First-principles data

- Ba$_3$BiFe$_2$O$_8$ [P-3m1]: r2SCAN+U enthalpy of formation -2.2 eV atom⁻¹
- ThV$_2$O$_7$·2H$_2$O [P-1]: hybrid DFT (HSE06) theoretical energy gap 4.8 eV